DFT results

Formula, Space group, System, Functional, Remark, Result
"NH2 adsorbed on AlN(0001), with OH on three in four of the top Al atoms and H2O on the rest", -, "coverage 1.00 per nm², intact", r2SCAN+rVV10, "the slab has an unscreened polarization field; the surface is metastable, as it has a lower form", "shortest hydrogen bond (O-H···N, from the surface's H to the acceptor) 1.41 Å; largest change in N-H bond length on adsorption -0.011 Å"
NiCl adsorbate on Si-terminated NiSi2(111) bearing 7.8 H atoms nm⁻², -, surface cell area 1.15 nm², rev-vdW-DF2, an adsorbed state may be short-lived, shortest bond from adsorbate Ni to surface Si 2.19 Å; shortest bond from adsorbate Ni to surface Ni 2.55 Å; Ni-Cl bond length within the adsorbate 2.17 Å
bare Cu(111), -, "N atom (bonded to 2 C and Si, and to Cu of the surface) of intact adsorbed SiH2(NMe2)2, coverage 1.14 per nm²", PBEsol ΔSCF on r2SCAN+rVV10 geometries, "its lab check passed, but had no case like this", "core-level N 1s binding energy (from the Fermi level, calibrated to one measured line) 399.02 eV"
N on O's site near the interface of SiO2 on the polar faces of GaN, -, "2.6 Å into the amorphous SiO2 from interface 2, the N face, (000-1), of GaN against SiO2, at a site bonded to 2 Si", HSE06 hybrid DFT, one site in one model; includes a wider rearrangement of the stack; not converged with the cell's size; this method missed its lab check, transition level above valence band of GaN (+3/+2) 0.39 eV; transition level below conduction band of GaN (+3/+2) 2.82 eV; transition level above valence band of amorphous SiO2 (+3/+2) 1.43 eV; transition level below conduction band of amorphous SiO2 (+3/+2) 6.04 eV; transition level above valence band of GaN (+2/+1) 0.72 eV; transition level below conduction band of GaN (+2/+1) 2.49 eV
lone Pt adatom at a square-microfaceted A step on Rh(111), -, -, DFT (PBEsol), -, distance to the nearest Rh atom (at the step's foot) 2.56 Å; Bader charge (at the step's foot) -0.26 e; magnitude of its Hirshfeld spin moment (at the step's foot) 0.00 μB
amorphous InGaZnO_x (In/Ga/Zn molar ratio 3/1/1), -, "O atom (bonded to 3 In and 1 Ga; 3.13 Å from the defect) at an O vacancy holding one H (charge -1; as H on metal; the missing O was bonded to 2 In and 2 Zn; nearest metals Zn at 1.7 Å, Zn at 1.9 Å, In at 2.4 Å, Zn at 2.5 Å and Ga at 3.2 Å)", r2SCAN meta-GGA, "not checked against measurements; a learned potential made the glass; it may ionize in a larger cell; metals trap two of the electrons, and in HSE06 such forms are almost never as stable as charge +1; includes a lasting rearrangement of the glass; without the cell's charged background, about 0.2 eV higher per unit of positive charge; with the core hole its sign may differ", initial-state O 1s binding-energy shift (relative to its element's mean in the defect-free film) 0.38 eV; initial-state O 1s binding-energy shift (relative to the same atom without the defect) -0.31 eV
Ru(acac)2(CO)2* → Ru(acac)(CO)2* + acac* on Ru(10-15) with 5.9 CO nm⁻² preadsorbed, -, "1.69 nm² cell, acac: acetylacetonate", r2SCAN+rVV10//rev-vdW-DF2, the same calculation in rev-vdW-DF2 missed its lab check on clean surfaces' barriers; DFT didn't follow the whole path, activation barrier from the adsorbed reactant 1.51 eV
OH on Mo(321) precovered with 1.2 ethylbenzene molecules per nm², -, "1.67 nm² cell, PhEt: ethylbenzene", RPBE//rev-vdW-DF2, the same calculation in rev-vdW-DF2 missed its lab check on clean surfaces, formation energy (against H2O(g) and H2(g)) -1.42 eV
gas-phase dissociative ionization e⁻ + SnMe3(NMe2) → SnMe3 + NMe2⁺ (rearranged) + 2 e⁻, -, -, r2SCAN-D4//ωB97X-D3(BJ), not checked against measurements, thermochemical threshold energy at 0 K 8.41 eV
amorphous InGaZnO_x (In/Ga/Zn molar ratio 5/1/3), -, "Zn atom (bonded to 4 O; 3.96 Å from the defect) at an O vacancy (charge 0; the missing O was bonded to 4 In; nearest metals In at 1.8 Å, In at 1.9 Å, In at 1.9 Å, In at 3.6 Å and In at 3.7 Å)", r2SCAN meta-GGA, such values missed their lab check; a learned potential made the glass, quadrupole coupling C_Q of ⁶⁷Zn 18.4 MHz; field-gradient asymmetry η 0.86
bixbyite In2O3, #206, "complex of an aluminum substitutional on indium and a nitrogen substitutional on oxygen, charge state 0, C1 symmetry", RPBE at r2SCAN's lattice, -, bond length N-Al (at the defect) 1.995 Å; mean distance from Al to 5 O neighbours (for the defect's Al) 1.984 Å
the reaction Hf(NH2)Cp2* → HfCp2* + NH2* on Hf/N-terminated HfN(100), -, -, RPBE//rev-vdW-DF2, -, activation barrier from the adsorbed reactant 0.90 eV
amorphous InGaZnO4 of low density (5.53 g/cm³), -, "Ga atom (bonded to 4 O; 2.45 Å from the defect) at two interstitial H from a split H2 (charge 0; as one H on metal and a hydroxyl; the metals nearest to either H are Zn at 1.7 Å, Zn at 1.7 Å, Zn at 2.3 Å, Ga at 2.4 Å and Ga at 2.6 Å)", HSE06 on r2SCAN geometries, such values missed their lab check; a learned potential made the glass, quadrupole coupling C_Q of ⁷¹Ga -11.5 MHz
H loss from Si3H8* to give SiH3SiH2SiH2* and H* on the Si-terminated (112) facet of tetragonal-phase MoSi2 already carrying 6.5 Br adatoms per nm², -, surface cell area 1.24 nm², rev-vdW-DF2, "the layer has a lower arrangement that the search missed; the surface itself rearranges; the layer rearranges into a higher form than its reference, and a lower one may exist", Si-H distance in the transition state (breaking bond) 1.81 Å; magnitude of the transition state's imaginary frequency (rigid slab) 672 cm-1; net Bader charge on the adsorbate in the transition state -0.17 e; zero-point correction to the forward barrier -0.07 eV
anatase (TiO2), -, "manganese substitutional on titanium, q = 0, S = 3/2, near-D2d symmetry", r2SCAN on HSE06 geometries, -, net spin on all the Mn atoms 2.78 electrons; net spin on all the O atoms 0.14 electrons; net spin on all the Ti atoms 0.07 electrons
F-terminated Si(100)-(2×1) (one F per dimer atom), -, "surface Si atom (bonded to F and 3 Si, and to N of the adsorbate; 1.2 Å below the adsorbate-free surface's top heavy atom) beside intact adsorbed ZrCp(NMe2)3, coverage 0.85 × 10¹⁴ cm⁻²", PBEsol ΔSCF on r2SCAN+rVV10 geometries, "its lab check passed, but had no case like this; at best metastable, as a reacted form is lower", "core-level Si 2p3/2 binding energy (from the vacuum level of the adsorbate-free surface, calibrated to one measured line) 106.72 eV; core-level Si 2p3/2 binding-energy shift (relative to the substrate's own line) 1.09 eV"